First-principles data

| compound | symmetry | functional | mean atoms-in-molecules (AIM) basin volume for Ta [Å3] | mean atoms-in-molecules (AIM) basin volume for Nb [Å3] | mean atoms-in-molecules (AIM) basin volume for Au [Å3] |
|---|---|---|---|---|---|
| intermetallic TaNb4Au | P2/m | r2SCAN | 17.9 | 16.9 | 21.4 |